Computed values

Within PET-OMat-S (machine-learned potential), PtZnPb2O6 (R3) is found to have an arithmetic mean of the Voigt and Reuss shear moduli of 14.25 GPa, a Young's modulus (Voigt–Reuss–Hill average) of 39.51 GPa, a c11 of 152.8 GPa, a c12 of 72.05 GPa, a c13 of 26.38 GPa and a c33 of 54.50 GPa.

tetragonal lanthanum platinum palladium phosphide (La2Pt2Pd2P3) (#119) was studied in PET-MAD-S 1.6 (machine-learned potential), where its arithmetic mean of the Voigt and Reuss shear moduli equals 43.73 GPa, its Young's modulus (Voigt–Reuss–Hill average) equals 117.3 GPa, its c11 equals 189.7 GPa, its c12 equals 94.11 GPa, its c13 equals 84.62 GPa and its c33 equals 201.9 GPa.

Within GGA-PBEsol, tetragonal copper gallium chloride (CuGaCl4) (#82) is found to have an arithmetic mean of the Voigt and Reuss shear moduli of 6.46 GPa, a Young's modulus (Voigt–Reuss–Hill average) of 15.44 GPa, a c11 of 13.01 GPa, a c12 of 1.78 GPa and a c13 of 8.80 GPa.

Au2CdSiS3Te (Cm) was studied in PET-MAD-S 1.6 (machine-learned potential), where its arithmetic mean of the Voigt and Reuss shear moduli equals 13.40 GPa, its Young's modulus (Voigt–Reuss–Hill average) equals 35.80 GPa, its VRH Poisson's ratio equals 0.336, its aggregate compressional wave velocity V_P equals 2.868 km/s, its isotropic aggregate V_S equals 1.425 km/s and its Debye temperature Θ_D from the average sound velocity equals 165.4 K.

orthorhombic Ca2MgCo2 intermetallic (#71) was studied in PET-OMat-S (machine-learned potential), where its arithmetic mean of the Voigt and Reuss shear moduli equals 25.86 GPa, its Young's modulus (Voigt–Reuss–Hill average) equals 66.32 GPa, its VRH Poisson's ratio equals 0.282, its aggregate compressional wave velocity V_P equals 4.895 km/s, its isotropic aggregate V_S equals 2.696 km/s and its Debye temperature Θ_D from the average sound velocity equals 325.5 K.

Within PET-OMat-S (machine-learned potential), orthorhombic YCoMn intermetallic (#51) is found to have an arithmetic mean of the Voigt and Reuss shear moduli of 40.10 GPa, a Young's modulus (Voigt–Reuss–Hill average) of 107.5 GPa, a VRH Poisson's ratio of 0.340, an aggregate compressional wave velocity V_P of 5.078 km/s, an isotropic aggregate V_S of 2.501 km/s and a Debye temperature Θ_D from the average sound velocity of 322.0 K.

Within r²SCAN, MgS (P63mc) (started as P63mc) is found to have an arithmetic mean of the Voigt and Reuss shear moduli of 21.50 GPa, a Young's modulus (Voigt–Reuss–Hill average) of 57.73 GPa, a c11 of 92.42 GPa, a c12 of 51.62 GPa and a c13 of 40.14 GPa.

Within PET-OMat-S (machine-learned potential), RePd5Sn (P4/mmm) is found to have an arithmetic mean of the Voigt and Reuss shear moduli of 57.11 GPa, a Young's modulus (Voigt–Reuss–Hill average) of 152.3 GPa, a c11 of 211.0 GPa, a c12 of 130.2 GPa, a c13 of 123.8 GPa and a c33 of 196.3 GPa.

monoclinic CoAg intermetallic (#11) was studied in MACE-MPA-0 (machine-learned potential) (remark: doubtful), where its arithmetic mean of the Voigt and Reuss shear moduli equals 45.02 GPa, its Young's modulus (Voigt–Reuss–Hill average) equals 119.8 GPa, its VRH Poisson's ratio equals 0.330, its aggregate compressional wave velocity V_P equals 4.325 km/s, its isotropic aggregate V_S equals 2.179 km/s and its Debye temperature Θ_D from the average sound velocity equals 297.6 K.

Within PET-MAD-S 1.6 (machine-learned potential), cubic indium tin telluride (In4SnTe4) (#205) is found to have an arithmetic mean of the Voigt and Reuss shear moduli of 13.32 GPa, a Young's modulus (Voigt–Reuss–Hill average) of 34.10 GPa, a c11 of 39.39 GPa, a c12 of 18.99 GPa, a c44 of 15.94 GPa and a VRH Poisson's ratio of 0.280.

HfSi3C4 (Amm2) was studied in r²SCAN, where its arithmetic mean of the Voigt and Reuss shear moduli equals 101.4 GPa, its Young's modulus (Voigt–Reuss–Hill average) equals 259.3 GPa, its VRH Poisson's ratio equals 0.278, its aggregate compressional wave velocity V_P equals 7.743 km/s and its isotropic aggregate V_S equals 4.293 km/s.

Within GFN1-xTB (tight binding), Nb7Cu (I4/mmm) is found to have an arithmetic mean of the Voigt and Reuss shear moduli of 34.00 GPa, a Young's modulus (Voigt–Reuss–Hill average) of 91.37 GPa, a c11 of 154.2 GPa, a c12 of 54.51 GPa, a c13 of 83.65 GPa and a c33 of 124.0 GPa.

trigonal MgZn2Bi2 intermetallic (#164) was studied in PET-OMAD-S (machine-learned potential), where its arithmetic mean of the Voigt and Reuss shear moduli equals 7.90 GPa, its Young's modulus (Voigt–Reuss–Hill average) equals 22.36 GPa, its c11 equals 60.23 GPa, its c12 equals 39.92 GPa, its c13 equals 31.66 GPa and its c33 equals 67.22 GPa.

Hf7P3 (P63mc) was studied in PET-OMat-S (machine-learned potential), where its arithmetic mean of the Voigt and Reuss shear moduli equals 34.97 GPa, its Young's modulus (Voigt–Reuss–Hill average) equals 96.57 GPa, its c11 equals 191.1 GPa, its c12 equals 127.2 GPa, its c13 equals 113.2 GPa and its c33 equals 146.6 GPa.

Within PET-OMat-S (machine-learned potential), tetragonal PtPd2In intermetallic (#123) is found to have an arithmetic mean of the Voigt and Reuss shear moduli of 43.37 GPa, a Young's modulus (Voigt–Reuss–Hill average) of 119.1 GPa, a c11 of 185.4 GPa, a c12 of 144.4 GPa, a c13 of 138.9 GPa and a c33 of 187.2 GPa.

hexagonal SrAu5 intermetallic (#191) was studied in PET-OMat-S (machine-learned potential), where its arithmetic mean of the Voigt and Reuss shear moduli equals 18.99 GPa, its Young's modulus (Voigt–Reuss–Hill average) equals 53.09 GPa, its c11 equals 104.3 GPa, its c12 equals 65.45 GPa, its c13 equals 81.57 GPa and its c33 equals 134.4 GPa.

monoclinic lanthanum ruthenium tin silicide (LaRuSnSi) (#11) was studied in MACE-MPA-0 (machine-learned potential), where its arithmetic mean of the Voigt and Reuss shear moduli equals 38.83 GPa, its Young's modulus (Voigt–Reuss–Hill average) equals 101.8 GPa, its VRH Poisson's ratio equals 0.312, its aggregate compressional wave velocity V_P equals 4.396 km/s, its isotropic aggregate V_S equals 2.300 km/s and its Debye temperature Θ_D from the average sound velocity equals 273.9 K.

Within r²SCAN, Sr2LaInTe4 (P2/m) is found to have an arithmetic mean of the Voigt and Reuss shear moduli of 19.65 GPa, a Young's modulus (Voigt–Reuss–Hill average) of 49.56 GPa, a VRH Poisson's ratio of 0.261, an aggregate compressional wave velocity V_P of 3.406 km/s and an isotropic aggregate V_S of 1.938 km/s.

In3Al2Sb4As (Imm2) was studied in GGA-PBEsol, where its arithmetic mean of the Voigt and Reuss shear moduli equals 24.45 GPa, its Young's modulus (Voigt–Reuss–Hill average) equals 62.91 GPa, its VRH Poisson's ratio equals 0.286, its Vickers hardness predicted by an empirical model equals 3.693 GPa and its aggregate compressional wave velocity V_P equals 3.984 km/s.

Within MACE-MPA-0 (machine-learned potential), monoclinic Mn2Co2Ni5 intermetallic (#12) is found to have an arithmetic mean of the Voigt and Reuss shear moduli of 88.15 GPa, a Young's modulus (Voigt–Reuss–Hill average) of 223.8 GPa, a VRH Poisson's ratio of 0.269, an aggregate compressional wave velocity V_P of 5.747 km/s, an isotropic aggregate V_S of 3.229 km/s and a Debye temperature Θ_D from the average sound velocity of 475.7 K.

tetragonal LaAgAsF (#129) was studied in PET-MAD-S 1.6 (machine-learned potential), where its arithmetic mean of the Voigt and Reuss shear moduli equals 37.31 GPa, its Young's modulus (Voigt–Reuss–Hill average) equals 97.01 GPa, its c11 equals 151.6 GPa, its c12 equals 54.51 GPa, its c13 equals 63.51 GPa and its c33 equals 86.82 GPa.

Within PET-OMat-S (machine-learned potential), CoAl5 (P-3m1) is found to have an arithmetic mean of the Voigt and Reuss shear moduli of 33.32 GPa, a Young's modulus (Voigt–Reuss–Hill average) of 89.34 GPa, a c11 of 143.3 GPa, a c12 of 71.88 GPa, a c13 of 66.23 GPa and a c33 of 145.9 GPa.

orthorhombic ordered In0.875Al0.125Sb (#38) was studied in PET-OMat-S (machine-learned potential), where its arithmetic mean of the Voigt and Reuss shear moduli equals 17.67 GPa, its Young's modulus (Voigt–Reuss–Hill average) equals 46.44 GPa, its VRH Poisson's ratio equals 0.314, its Vickers hardness predicted by an empirical model equals 2.668 GPa, its aggregate compressional wave velocity V_P equals 3.525 km/s and its isotropic aggregate V_S equals 1.835 km/s.

tetragonal zirconium niobium carbide (Zr4NbC4) (#87) was studied in PET-OMat-S (machine-learned potential), where its arithmetic mean of the Voigt and Reuss shear moduli equals 135.0 GPa, its Young's modulus (Voigt–Reuss–Hill average) equals 325.0 GPa, its c11 equals 378.6 GPa, its c12 equals 81.42 GPa, its c13 equals 89.58 GPa and its c33 equals 369.8 GPa.